Simulation summary

delta-MoN (P63mc), O substituting for N (site 2 of 2), 1 in 16 | r²SCAN | DOS near E_F (about ±0.4 eV) 0.336 states/eV per atom
SiSn (R-3m) | DFT-LDA | DOS near E_F (about ±0.4 eV) 0.247 states/eV per atom
MnS (I4/mmm) | DFT-LDA | DOS near E_F (about ±0.4 eV) 0.758 states/eV per atom | spin polarisation near the Fermi level -26.93 % | maximum local spin moment 3.609 μ_B [experiment: MnS (α, Fm-3m): ordered moment = 5 μB (for Mn, low temperature, neutron diffraction)]
AlGa (C2/m), neutral Ga vacancy (V_Ga), supercell size: 36 atoms | GGA-PBE | DOS near E_F (about ±0.4 eV) 0.397 states/eV per atom
CdSb2Sn (R3m), Sc at the Sn position (Sc_Sn), on 1 of 7 sublattice sites | r²SCAN | DOS near E_F (about ±0.4 eV) 0.219 states/eV per atom
In4NP2Sb (Pmm2) | r²SCAN | DOS near E_F (about ±0.4 eV) 0.118 states/eV per atom
Sr2RuFeO6 (Fm-3m), Ga substituting for Fe, 1 in 4 | GGA-PBE (remark: not the ground state; doubtful) | DOS near E_F (about ±0.4 eV) 0.382 states/eV per atom | spin polarisation near the Fermi level 26.05 % | total magnetization of the cell 23.27 μ_B
Al6CoRhRu4 (P4mm) | GGA-PBEsol | DOS near E_F (about ±0.4 eV) 0.552 states/eV per atom